Simulation summary

crystal & symmetry & system & method & result & experimental value \\
\hline
ordered RhAl0.5In0.5 & Fm-3m & superlattice period 1 + 1 & r2SCAN & ρ 9.641 g/cc; nearest-neighbor distance averaged over all atoms 2.689 Å; lattice constant a 6.210 Å; average distance d_avg from In to the 8 nearest atoms 2.689 Å; average distance d_avg from Al to the 8 nearest atoms 2.689 Å & - \\
LaYAs2Te2 & Pmc2_1 & superlattice period 1 + 1 & r2SCAN & ρ 6.383 g/cc; nearest-neighbor distance averaged over all atoms 2.941 Å; lattice constant a 4.124 Å; lattice parameter b 4.256 Å; c-axis lattice parameter 18.76 Å; average distance d_avg from Y to the 9 nearest atoms 3.176 Å & - \\
CuPtAl3 & P2/m & superlattice period 1 + 1 & r2SCAN & ρ 7.344 g/cc; nearest-neighbor distance averaged over all atoms 2.479 Å; lattice constant a 5.035 Å; lattice parameter b 4.184 Å; c-axis lattice parameter 7.289 Å; conventional unit-cell parameter β 90.27 ° & - \\
MoWAl10 & P312 & 1 + 1 superlattice & r2SCAN & ρ 5.030 g/cc; nearest-neighbor distance averaged over all atoms 2.736 Å; lattice constant a 4.871 Å; c-axis lattice parameter 8.832 Å; average distance d_avg from W to the 12 nearest atoms 2.774 Å; average distance d_avg from Mo to the 12 nearest atoms 2.773 Å & - \\
MgZrCo2Ni2 & P-4m2 & superlattice period 2 + 2 & PBEsol & ρ 7.559 g/cc; nearest-neighbor distance averaged over all atoms 2.507 Å; lattice constant a 4.771 Å; c-axis lattice parameter 6.770 Å; average distance d_avg from Co to the 6 nearest atoms 2.379 Å; average distance d_avg from Ni to the 6 nearest atoms 2.398 Å & - \\
ZnSe & P4_2/mnm & - & HSE06 & ρ 4.918 g/cc; nearest-neighbor distance averaged over all atoms 2.445 Å; lattice constant a 6.940 Å; c-axis lattice parameter 4.048 Å; average distance d_avg from Zn to the 4 nearest atoms 2.473 Å & ZnSe (F-43m): density = 5.266 g/cm³ \\
Ir2SiGeP2 & Pm & superlattice period 1 + 1 & r2SCAN & ρ 9.724 g/cc; nearest-neighbor distance averaged over all atoms 2.340 Å; lattice constant a 5.336 Å; lattice parameter b 2.886 Å; c-axis lattice parameter 6.066 Å; conventional unit-cell parameter β 90.69 ° & - \\
RhAl2Cu2 & P4/m & superlattice period 1 + 1 & r2SCAN & ρ 7.312 g/cc; nearest-neighbor distance averaged over all atoms 2.551 Å; lattice constant a 6.171 Å; c-axis lattice parameter 3.387 Å; average distance d_avg from Cu to the 12 nearest atoms 2.640 Å; average distance d_avg from Al to the 12 nearest atoms 2.647 Å & - \\